Calculated properties

compound & system & theory & remark & result \\
\hline
dried amorphous SiO2, with strained, exposed Si and 1.4 free OH per nm² & C atom (in C3H6O; bonded to O and 2 C, and to O of the surface) of reacted acetone (inserted into a surface Si-O bond), coverage 0.69 per nm² & r2SCAN+rVV10 & one small patch, and a learned potential made the glass; the surface is metastable, as it has a lower form; other products may be lower & C-O bond distance 1.44 Å; C–C bond length 1.51 Å; adsorbate–surface C–O bond length 1.42 Å; perpendicular height above the outermost heavy atom of the adsorbate-free substrate -0.4 Å \\
bare Ru(0001) & C atom (in CO; bonded to O, and to 3 Ru of the surface) of the adsorbed product of the step Ru(dmbd)(CO)3 → Ru(dmbd)(CO)2* + CO* (dmbd = 2,3-dimethylbutadiene), coverage 0.99 per nm² & r2SCAN+rVV10 & the product may have lower forms & C-O bond distance 1.20 Å; smallest r(C–Ru) to a substrate atom 2.04 Å; maximum C–Ru bond distance to the substrate 2.17 Å; perpendicular height above the outermost heavy atom of the adsorbate-free substrate 1.5 Å \\